Calculated properties

- AlInAu2La [P4/nmm]: DFT (r2SCAN) D(EF) 0.58 per eV per atom
- Ga6Sr5 [Cmmm]: DFT (r2SCAN) strontium 4d density of states at the Fermi energy per eV per strontium atom 0.54, gallium 4s density of states at the Fermi energy per eV per gallium atom 0.010, gallium 4p density of states at the Fermi energy per eV per gallium atom 0.70
- TlCu2HfBr8 [P-1]: r2SCAN+rVV10 conduction-band effective mass at 3° to the b direction 1.8 mₑ, conduction-band effective mass at 13° from [10−1] 8.1 mₑ, conduction-band effective mass at 25° from [1−11] 21 mₑ
- VTiLiSe4 [Cm]: DFT (r2SCAN) ΔHf -1.21 eV per atom
- Fe(C4H4N8)(SCN)2·2H2O [P-1]: r2SCAN+rVV10 bulk modulus K 28 GPa
- Au4AgSr2Sb3 [P-4m2]: r2SCAN+rVV10 number of electrons in occupied 5p states per Sb atom 4.1, mean energy of the filled antimony 5p states measured from the Fermi level -3.60 eV
- AuAgSr2As2 [P-6m2]: r2SCAN+rVV10 D(EF) 0.019 per eV per atom
- La2PSe [R-3m]: r2SCAN+rVV10 reflectivity at 450 nm 28 %, reflectivity at 550 nm 22 %, reflectivity at 633 nm 14 %, reflectivity at 650 nm 12 %
- CeCs2Se2Cl2 [I4/mmm]: r2SCAN+rVV10 E_above_hull 97 meV per atom, cohesion energy 4.05 eV per atom, density ρ 3.96 g/cm³
- AgPdIrF6 [P42nm]: DFT (r2SCAN) E_above_hull 58 meV per atom, cohesion energy 3.54 eV per atom, density ρ 6.65 g/cm³, formation enthalpy with spin-orbit coupling -1.404 eV per atom
- PbPaVO5 [C2/c]: DFT (r2SCAN) conduction-band density-of-states effective mass 2.1 mₑ, effective density of states in the conduction band at room temperature 7.7e+19 cm⁻³, separation between the lowest conduction band and the next one of the same spin 0.33 eV, opposite-spin CB edge relative to the overall CB minimum 0.08 eV, valence-band hole effective mass 3.7 mₑ, hole DOS effective mass 2.6 mₑ
- Au2Pd4La [I4/mmm]: DFT (r2SCAN) first-neighbor distance r(Pd–Pd) 2.74 Å, first-neighbor distance r(Au–Au) 2.75 Å, nearest-neighbour bond length d(La–Pd) 2.89 Å
- RhCdBi2O6 [R3]: DFT (r2SCAN) bismuth 6s density of states at the Fermi energy per eV per bismuth atom 0.049, bismuth 6p density of states at the Fermi energy per eV per bismuth atom 0.036, cadmium 4d density of states at the Fermi energy per eV per cadmium atom 0.009, rhodium 4d density of states at the Fermi energy per eV per rhodium atom 0.66, oxygen 2p density of states at the Fermi energy per eV per oxygen atom 0.13
- InBe2NaF8 [C2/m]: hybrid DFT (HSE06) theoretical min. direct gap 6.91 eV, theoretical band gap including spin-orbit coupling 6.89 eV
- Ru3La2Si [R-3m]: DFT (r2SCAN) CIE L* 80, CIE a* 2, b* (CIELAB color) 5, CIELAB chroma 5
- NiCr3(SO4)6 [R3]: r2SCAN+U ΔHf -1.68 eV per atom